Computed values

tetragonal VMoN (P4/nmm, No. 129) was studied in DFT (r2SCAN) (remark: without LO-TO splitting), where its highest optical phonon frequency at Γ equals 612 cm^-1. Within DFT-PBEsol, monoclinic ordered LiAgSe₀.₂₅S₀.₇₅ (Cm, No. 8) is found to have an orientationally averaged effective hole mass (harmonic average) of 0.297 m₀, an isotropic shear modulus μ (Hill approximation) of 19.51 GPa, an E_Hill of 51.90 GPa, a highest Gamma-point phonon wavenumber of the calculated cell of 415.0 cm^-1, an energy of mixing ΔE_mix (reference states: LiAgS and LiAgSe, both in space group Pmn21) of 1.650 meV atom⁻¹ and a polycrystalline Poisson's ratio ν (Hill average) of 0.330. Within DFT-PBEsol, monoclinic Ta₂VGeSi₅ (C2, No. 5) is found to have a ΘD (elastic) of 569.7 K. HfNbZnC (P-3m1) was studied in MS-PBEl, where its V/N equals 15.4 Å3/atom. Within DFT-PBEsol, hexagonal LiIr (P-6m2, No. 187) is found to have a (ρλ)_c of 878.9 10⁻¹⁶ Ω m². tetragonal Mg₂ScSn (P4/mmm, No. 123) was studied in DFT (r2SCAN), where its V/N equals 21.7 Å3/atom. Within r2SCAN+D3(BJ)-ATM, tetragonal CaMgZn₂Al (I-4m2, No. 119) (+1.5% biaxial strain in the (001) plane) is found to have a V/N of 20.6 Å3/atom. tetragonal Ba₄Zr₃O₁₀ (I4/mmm, No. 139) was studied in rigid-ion Morse (force field) (remark: without LO-TO splitting), where its highest optical phonon frequency at Γ equals 827 cm^-1. Within r2SCAN+SOC, monoclinic Tl₂ThSnS₄ (P2/m, No. 10) is found to have a V/N of 28.1 Å3/atom. tetragonal Ir₂Ni₄In₂BC (I4/mmm, No. 139) was studied in DFT (r2SCAN), where its a-axis lattice constant equals 5.569 Å, its length of lattice vector c equals 8.071 Å, its density equals 11.56 g/cm³ and its mean nearest-neighbour (NN) spacing equals 2.123 Å. monoclinic CH₄ (C2/c, No. 15) (at 8 GPa) was studied in HSE06+BSE, where its binding energy of the lowest Q = 0 exciton equals 1.131 eV, its lowest bright exciton energy equals 8.872 eV and its n_BSE(589 nm) equals 1.726. tetragonal LaZr₂Ir₂ (I4/mmm, No. 139) was studied in hybrid DFT (HSE06), where its V/N equals 22.7 Å3/atom. trigonal Ba₂CoZnO₂Se₂ (P3m1, No. 156) was studied in SevenNet-0 (machine-learned potential) (remark: not the ground state; without LO-TO splitting), where its highest optical phonon frequency at Γ equals 504 cm^-1. Hf2S (P63/mmc) was studied in DFT-PBEsol, where its V/N equals 18.9 Å3/atom. monoclinic Mg₃PI₃ (Pm, No. 6) was studied in DFT (r2SCAN), where its static relative permittivity equals 6.5. Within DFT-PBEsol, Ca4SbAs (P4/mmm) is found to have a computed E_gap of 0.00 eV.